Task: estimate the rev-vdW-DF2 result for trigonal WVS2Se2 in P3m1.
Answer: formation energy -0.67 eV per atom

Q: What does r2SCAN meta-GGA give for trigonal Ce2S2Te in P-3m1?
A: The net magnetic moment is 0.40 μB per atom.

Q: What does r2SCAN meta-GGA give for rhombohedral Lu2GeSe in R-3m?
A: The formation energy is -1.49 eV per atom.

Task: estimate the RPA@r2SCAN result for hcp hafnium metal in P6_3/mmc.
Answer: energy relative to the R-3m structure -34.54 meV/atom

Task: estimate the DFT (PBEsol) result for cubic Mn4Rh4Ir3PtSi4 in P-43m.
Answer: density of states within about 0.4 eV of the Fermi level 0.614 states/eV per atom, spin polarisation near the Fermi level -16.80 % and largest spin moment on one atom 3.621 μB

Task: estimate the EAM (force field) result for orthorhombic Ti2Pt3Ni3 in Pmmm.
Answer: shear modulus (Hill average) 55.67 GPa, Young's modulus (Hill average) 151.9 GPa, Poisson's ratio (Hill average) 0.364, longitudinal speed of sound in a polycrystal 4.482 km/s, transverse speed of sound in a polycrystal 2.073 km/s and elastic Debye temperature 290.3 K

Task: estimate the r2SCAN meta-GGA result for rhombohedral ordered CdHf0.5Ti0.5O3 in R3 (under uniaxial strain of +3% in the [0001] direction, other dimensions fixed).
Answer: energy relative to the unstrained cell 6.449 meV/atom and uniaxial stress, positive in tension 5.827 GPa

Q: What does r2SCAN meta-GGA give for orthorhombic LuPdAl in Pnma (uniaxial [001] strain of -3%)?
A: The density of states within about 0.4 eV of the Fermi level is 0.428 states/eV per atom, the energy relative to the unstrained cell is 4.673 meV/atom and the uniaxial stress, positive in tension is -2.717 GPa.

Q: What does r2SCAN meta-GGA give for Ta3WB3 in R3m (+1.5% uniaxial strain along [0001])?
A: The computed band gap is 0.00 eV.

Task: estimate the r2SCAN meta-GGA result for monoclinic VPdAu6 in C2/m.
Answer: net magnetic moment 0.36 μB per atom

Q: What does PBEsol+DMFT give for PtV2Ge4 in R-3m (on the lattice of PtNi2Ge4)?
A: The largest lasting moment of a d shell in the paramagnet is 1.180 μB, the largest instantaneous moment of a d shell is 2.196 μB and the mass enhancement of the quasiparticles is 1.950.

Task: estimate the LAK result for Pt2Al3 in P63/mmc (at 6 GPa).
Answer: density of states within about 0.2 eV of the Fermi level 0.377 states/eV per atom

Q: What does r2SCAN meta-GGA give for hexagonal V4NiGaC2 in P-6m2 (remark: doubtful: two programs disagree under PBEsol)?
A: The extinction coefficient at 589 nm is 3.345.

Task: estimate the r2SCAN+rVV10 result for HfCuGe in P63/mmc.
Answer: volume 15.7 Å³ per atom

Task: estimate the rev-vdW-DF2 result for TeO2Br2 in P4/mmm.
Answer: density of states within about 0.2 eV of the Fermi level 0.681 states/eV per atom

Q: What does HSE06+D3(BJ) give for monoclinic XeC2O4F2 in C2/m (under an applied pressure of 3 GPa)?
A: The computed smallest direct gap is 4.656 eV.